gaseous TiCpF2, name: (cyclopentadienyl)difluorotitanium; ωB97M-V//ωB97X-D3(BJ); positive-ion energy change on relaxing from the neutral's geometry: -0.16 eV
amorphous In-Ga-Zn oxide (In:Ga:Zn = 3:1:1), Ga atom (neighbours O at 1.93, 1.94, 1.98 and 1.98 Å; H at 1.74 Å; nearest metal In at 3.12 Å; 1.58 Å from the defect) at an O vacancy holding one H (charge +1; as H on metal; the missing O was bonded to 2 In and 1 Ga; nearest metals Ga at 1.6 Å, In at 2.2 Å, In at 2.6 Å, In at 3.2 Å and In at 3.6 Å); r2SCAN (remark: not checked against measurements; a learned potential made the glass; without the cell's charged background, about 0.2 eV higher per unit of positive charge; with the core hole its sign may differ); initial-state Ga 1s binding energy relative to the average for gallium in the defect-free film: 0.66 eV; change in the atom's initial-state Ga 1s binding energy on introducing the defect: 0.34 eV
the reaction CH3CH2CH2CH2* → CH3CH2CHCH2* + H* on Ir(111); harmonic transition-state theory on r2SCAN+rVV10//rev-vdW-DF2 (remark: the same calculation in rev-vdW-DF2 missed its lab check on barriers); log10 k_fwd (s⁻¹) at 200 °C: 9.5; log10 k_fwd (s⁻¹) at 300 °C: 10.1; log10 k_fwd (s⁻¹) at 400 °C: 10.6; log10 of the site-normalized backward rate constant in s⁻¹ at unit coverages, 300 °C: 6.8
gas-phase reaction ZnH(OSiMe3) → ZnH + OSiMe3; a collision-limit estimate on r2SCAN-D4//PBE0-D3(BJ) (remark: not checked against measurements); upper-bound log10 k(p→∞) at 200 °C, with k in s⁻¹: -29.6; upper-bound log10 k(p→∞) at 300 °C, with k in s⁻¹: -21.4; upper-bound log10 k(p→∞) at 400 °C, with k in s⁻¹: -15.5
amorphous In-Ga-Zn oxide (In:Ga:Zn = 10:1:1), In atom (bonded to 6 O; to 5 O without the defect; 3.80 Å from the defect) at an O vacancy holding one H (charge +1; as H on metal; the missing O was bonded to 4 In; nearest metals In at 2.1 Å, In at 2.2 Å, In at 2.3 Å, In at 2.6 Å and In at 3.5 Å); r2SCAN (remark: not checked against measurements; a learned potential made the glass; without the cell's charged background, about 0.2 eV higher per unit of positive charge; with the core hole its sign may differ); initial-state In 1s binding energy relative to the average for indium in the defect-free film: -0.05 eV; change in the atom's initial-state In 1s binding energy on introducing the defect: -0.35 eV
Ta [Im-3m], fully relaxed (110)[001] shear deformation; r2SCAN (remark: past the first instability in r2SCAN); length of the most stretched Ta–Ta bond at 17.5% shear strain: 3.122 Å; length of the most stretched Ta–Ta bond at 21% shear strain: 3.190 Å; length of the most stretched Ta–Ta bond at 24.5% shear strain: 3.258 Å; length of the most stretched Ta–Ta bond at 28% shear strain: 3.325 Å; length of the most stretched Ta–Ta bond at 31.5% shear strain: 3.392 Å; length of the most stretched Ta–Ta bond at 35% shear strain: 3.461 Å
MoP [P-6m2], interstitial H, most stable site, H next to 3 Mo; r2SCAN; shortest hydrogen-molybdenum distance: 1.88 Å; separation of the hydrogen atom from the closest ideal H-neighboring molybdenum lattice site: 1.87 Å
gas-phase reaction PbH2 → Pb + H2; PBE0-D3(BJ) (remark: not checked against measurements; the products need a change of spin); enthalpy of activation, ΔH‡, at T = 298 K for one step: 86.4 kJ mol⁻¹; one-step entropy change on activation at 298 K and 1 bar: -4 J/(mol K)
gas-phase reaction Mo(C4H6)(CO)4 → Mo(C4H6)(CO)3 + CO, C4H6: butadiene; CCSD(T)//PBE0-D3(BJ); bond dissociation enthalpy (BDE) at 298 K: 127.4 kJ mol⁻¹
zinc-blende GaP, O interstitial defect, N_defect = 1e20 cm^-3, charge state -2, free-carrier scattering omitted; PBEsol (partly with r2SCAN force constants) + T-matrix and Boltzmann transport (remark: the same calculation in r2SCAN missed its lab check on dopants that give free carriers; the defect's scattering is probably a little low); decrease in the lattice contribution to the thermal conductivity at 300 K: 61 %; added lattice thermal resistivity Δ(1/κL) at 300 K: 16 m K/kW
amorphous ternary oxide containing indium and zinc in a mole ratio of 1 to 1, O atom (bonded to 3 In and 2 Zn; 3.25 Å from the defect) at an O vacancy (charge 0; the missing O was bonded to 4 In; nearest metals In at 1.7 Å, In at 2.2 Å, In at 2.3 Å, In at 2.6 Å and Zn at 3.1 Å); HSE06 on r2SCAN geometries (remark: such values missed their lab check; a learned potential made the glass; includes a lasting rearrangement of the glass; the sign means little, as η is near 1); ¹⁷O NMR quadrupolar coupling parameter C_Q: -1.23 MHz
neutral Rh atom interacting with a neutral Bi atom in vacuum, bismuth projectile, rhodium target at rest, energies in the laboratory system, classical scattering by the repulsive branch of the lowest state identified; scalar-relativistic r2SCAN (remark: not checked against measurements); nuclear stopping cross-section Sn(E) at E = 303 eV: 772 eV Å²; nuclear stopping cross-section Sn(E) at E = 909 eV: 1530 eV Å²; nuclear stopping cross-section Sn(E) at E = 3031 eV: 2920 eV Å²; nuclear stopping cross-section Sn(E) at E = 9092 eV: 4910 eV Å²
the product complex of the gas-phase reaction CH3CH2OH + Si(OCH3)(OSiH3)3 → Si(OH)(OSiH3)3 + CH3CH2OCH3, singlet; second reactant: a molecular model of a methoxy group; surface modeled: silica; PBE0-D3(BJ)//ωB97X-D3(BJ) (remark: not checked against measurements); H(298 K) − ΣH(free reactants, 298 K): -53.4 kJ mol⁻¹
dissociative electron attachment to gas-phase MoCl2I yielding I⁻ and MoCl2; ωB97M-V//ωB97X-D3(BJ) (remark: not checked against measurements); minimum energy thermochemically required for the reaction at 0 K: -0.43 eV
neutral Mn atom interacting with a neutral Fe atom in vacuum, lowest electronic state found, relative to the separated-atom limit; scalar-relativistic CCSD(T) (remark: not checked against measurements); E_int at R = 1.2 Å: 18.43 eV; E_int at R = 1.8 Å: 2.481 eV; E_int at R = 2 Å: 1.083 eV; E_int at R = 2.2 Å: 0.345 eV
uncovered (0001) face of ruthenium, surface Ru atom (bonded to 9 Ru, and to F of the adsorbate; level with the adsorbate-free surface's top heavy atom; one of 11 alike) beside the adsorbed product of the step WF4* → WF3* + F* (earlier: WF6 dissociates at its bond to F, then the fragment gives F to the face), θ = 0.99 nm⁻²; r2SCAN+rVV10 (remark: the product may have lower forms); minimum Ru–Ru bond length: 2.56 Å; largest bonded Ru–Ru distance: 2.77 Å; Ru–F(ads) bond length: 2.25 Å